Simulation summary

Formula & Symmetry & Case & Theory & Result \\
\hline
La3Ti4O12 & Amm2 & neutral Ti-on-La antisite (site 2 of 3), 38-atom cell & r²SCAN & mean density of states in a window of roughly ±0.4 eV centred on E_F 0.347 states/eV per atom \\
Mg3Au4Sn & Im-3m & - & WC & mean density of states in a window of roughly ±0.4 eV centred on E_F 0.291 states/eV per atom \\
Sc2HfB6 & P6/mmm & - & rMS-RPBEl & mean density of states in a window of roughly ±0.4 eV centred on E_F 0.235 states/eV per atom \\
Sc2AsO & R-3m & Ga_As, 1/7 substitution & HSE & mean density of states in a window of roughly ±0.4 eV centred on E_F 0.363 states/eV per atom \\
Tc2P3 & C2/m & - & r2SCAN+rVV10 & mean density of states in a window of roughly ±0.4 eV centred on E_F 0.290 states/eV per atom \\
WRu2Ni2 & Fmm2 & - & GGA-PBEsol & mean density of states in a window of roughly ±0.4 eV centred on E_F 1.223 states/eV per atom; isotropic shear modulus μ (Hill approximation) 115.4 GPa; VRH Young's modulus 305.2 GPa; Poisson's ratio (Hill) 0.322; longitudinal wave speed c_L in a polycrystal 5.778 km s⁻¹; S-wave velocity of the polycrystalline material 2.960 km s⁻¹ \\
YCu6Ge2 & P4/mmm & V_Y^0, 36-atom simulation cell & HSE & mean density of states in a window of roughly ±0.4 eV centred on E_F 0.254 states/eV per atom \\
ZrTaCoSi2 & I-4m2 & - & HSE & mean density of states in a window of roughly ±0.4 eV centred on E_F 0.357 states/eV per atom; spin polarization near the Fermi level 11.47 %; largest local magnetic moment (spin contribution) 1.877 Bohr magnetons \\
Hf5Si3 & P63/mcm & Sb substituting for Si, 1 in 12 & GGA-PBEsol & mean density of states in a window of roughly ±0.4 eV centred on E_F 0.511 states/eV per atom \\
Ni6ZnSn & P-6m2 & - & HISS & mean density of states in a window of roughly ±0.4 eV centred on E_F 0.228 states/eV per atom; spin polarization near the Fermi level -14.08 %; largest local magnetic moment (spin contribution) 0.760 Bohr magnetons \\
ScAl2 & P63/mmc & Y substituting for Sc, 1 in 12 & LDA & mean density of states in a window of roughly ±0.4 eV centred on E_F 0.613 states/eV per atom \\
MnCoNi6 & C2/m & - & HSE & mean density of states in a window of roughly ±0.4 eV centred on E_F 0.278 states/eV per atom; spin polarization near the Fermi level -22.12 %; largest local magnetic moment (spin contribution) 3.905 Bohr magnetons \\